* a-InGaZnO4 (low density, 5.24 g/cc), In atom (neighbours O at 2.10, 2.14, 2.15 and 2.24 Å; nearest metal Zn at 3.09 Å; 2.32 Å from the defect) with the most spin in its sphere at an O vacancy (charge +1; the missing O was bonded to 1 In, 1 Ga and 1 Zn; nearest metals In at 2.3 Å, Zn at 2.6 Å, Zn at 2.8 Å, Ga at 2.9 Å and In at 3.1 Å): LAK on r2SCAN geometries (remark: a learned potential made the glass; it may ionize in a larger cell; this form is never the stable one in HSE06) s-like net spin within the atom's PAW radius 0.173 electrons, p-projected spin density integrated over the atomic PAW sphere 0.070 electrons, on-site d spin population (PAW sphere) -0.002 electrons